Within r2SCAN meta-GGA, TaCu3Te2Se2 (Cmm2) is found to have a density of 6.61 g/cc, a signed distance to the hull of all other phases (positive above) of 2 meV/atom and a cohesion energy of 4.12 eV/atom. Within r2SCAN meta-GGA, Y2GeSe (R-3m) is found to have a modulus of elasticity in shear of 47 GPa and a Young modulus of 115 GPa.